compound; symmetry; method; E(VB) − E(VB−1) [eV]
HfZrO4 (HZO); P2_1/c; DFT-r2SCAN; 0.47
Ho1 K4 S8 Tb3; R-3m; r2SCAN+rVV10; 0.00
Ca2 H5 Rh1; I4mm; DFT-r2SCAN; 2.13
K1 S1 Tl1; P2_1/m; r2SCAN+rVV10; 1.05